Computed values

Formula	System	Method	Remark	Electronic energy of the fifth transition state relative to the separated reactants (Si-N breaks) [kJ/mol]
Si–N bond scission by aqueous HF/HCl in the SiN_x model cluster Si(NH2)F2-N(SiH3)2	3 extra explicit H2O, [preassociated etchant] = 1 M, associative mechanism	ωB97M-V/SMD//B3LYP-D4	this method missed its lab check; a structure keeps a stray imaginary mode	-140.0